Computed values

Calculations on Mn$_{3}$NiAs (manganese nickel arsenide) (P4/mmm) with PBEsol (remark: not the ground state) yield an E$_{form}$ of 0.78 eV/atom. Calculations on MnPtPd$_{2}$Fe$_{4}$ intermetallic (Pmmm) with MACE-MPA-0 (machine-learned potential) yield an E$_{form}$ of -0.04 eV/atom. With PBE+D3(BJ), we obtain for SbVSe4 (P63/mmc) an E$_{form}$ of -0.28 eV/atom. With LDA, we obtain for TlTaO$_{4}$ (thallium tantalum oxide) (Cmc2$_{1}$) (remark: doubtful: it includes the strain energy of another functional's geometry) an E$_{form}$ of -2.20 eV/atom. With PET-OMat-S (machine-learned potential), we obtain for 4H-ZnS (P63mc (form 1) before relaxation) an E$_{form}$ of -0.82 eV/atom. Experimentally, ZnS (zinc blende, F-43m) has a formation enthalpy of -203 kJ/mol, or -1.05 eV/atom (298 K). With PET-OMat-S (machine-learned potential), we obtain for Fe2MnPd2Ni3 (Pmm2) (remark: not the ground state) an E$_{form}$ of -0.06 eV/atom. With rev-vdW-DF2, we obtain for WMo$_{2}$VSe$_{8}$ (tungsten molybdenum vanadium selenide) (Pmm2) an E$_{form}$ of -0.65 eV/atom. With PET-OMAD-S+D3(BJ) (machine-learned potential), we obtain for InGaTe2 (P3m1) an E$_{form}$ of -0.22 eV/atom. Calculations on Cu$_{2}$ClI (R$\bar{3}$m) with r2SCAN (remark: doubtful: it includes the strain energy of another functional's geometry) yield an E$_{form}$ of -0.21 eV/atom. With PBEsol, we obtain for ZnSiO$_{3}$ (R32) (remark: doubtful: it includes the strain energy of another functional's geometry) an E$_{form}$ of -2.23 eV/atom. Measurements on ZnSiO3 (phase not stated) find a formation enthalpy of -294.6 kcal/mol (298 K). Calculations on B2 CoGa (Pm-3m) with PBEsol yield an E$_{form}$ of -0.34 eV/atom. In the lab, it shows a formation enthalpy of -71 kJ/mol, or -0.37 eV/atom (B2). Calculations on As3AlB2N6 (Amm2) with vdW-DF (remark: doubtful: it includes the strain energy of another functional's geometry) yield an E$_{form}$ of 0.08 eV/atom. Calculations on PbGeSi$_{4}$ (Imm2) with PBE (remark: doubtful: it includes the strain energy of another functional's geometry) yield an E$_{form}$ of 0.22 eV/atom. With PBEsol, we obtain for TiNbO$_{4}$ (titanium niobium oxide) (Cmmm) an E$_{form}$ of -2.89 eV/atom. Calculations on TaSiC$_{2}$ (P$\bar{4}$m2) with LAK yield an E$_{form}$ of 0.17 eV/atom. With PBE, we obtain for PbCaZrSnO$_{6}$ (F$\bar{4}$3m) an E$_{form}$ of -2.31 eV/atom. Calculations on SrIn$_{2}$Ag intermetallic (P4/mmm) with WC (remark: doubtful: it includes the strain energy of another functional's geometry) yield an E$_{form}$ of -0.27 eV/atom. Calculations on CrTaTe4 (#10) with MACE-MPA-0 (machine-learned potential) (remark: doubtful: it includes the strain energy of another functional's geometry) yield an E$_{form}$ of -0.26 eV/atom. With PBEsol, we obtain for HgZnGaSb$_{2}$ (mercury zinc gallium antimonide) (P2/m) (remark: doubtful: it includes the strain energy of another functional's geometry) an E$_{form}$ of 0.22 eV/atom. Calculations on NaSi (sodium silicide) (Pm$\bar{3}$m) with r2SCAN (remark: doubtful: it includes the strain energy of another functional's geometry) yield an E$_{form}$ of 0.47 eV/atom. Calculations on CsVAs$_{2}$O$_{8}$ (C2/m) with PBE+U yield an E$_{form}$ of -1.93 eV/atom. Calculations on AsP$_{3}$ (Cm) with PET-OMat-S (machine-learned potential) (remark: doubtful: it includes the strain energy of another functional's geometry) yield an E$_{form}$ of 0.04 eV/atom. Calculations on ScB$_{2}$Sb$_{3}$ (P$\bar{6}$m2) with PBE+D3(BJ) yield an E$_{form}$ of 0.46 eV/atom. With PBE, we obtain for LaCeNiO$_{4}$ (lanthanum cerium nickel oxide) (I4mm) (remark: doubtful) an E$_{form}$ of -2.57 eV/atom.